Simulation summary

When MoNbS₄ in #164 (-1.6% biaxial strain in the (0001) plane) is calculated with r²SCAN+D3(BJ), the strain normal to the (0001) plane is 0.501 %.
We ran PET-OMat-S (machine-learned potential) on TaSi7C8 in P3m1 and found that its lowest optical phonon at the zone centre (negative if imaginary) is 58.74 cm⁻¹.
When Nb2AsP3 in Cm (-2.25% uniaxial strain along [001]) is calculated with DFT (PBE), the energy relative to the unstrained cell is 6.445 meV/atom and the uniaxial stress, positive in tension is -5.441 GPa.
We ran GFN1-xTB (tight binding) on AlGaInP₃ in #44 (+1.5% biaxial strain in the (001) plane) and found that its energy relative to the unstrained cell is 2.950 meV/atom and its mean in-plane stress, positive in tension is 1.340 GPa.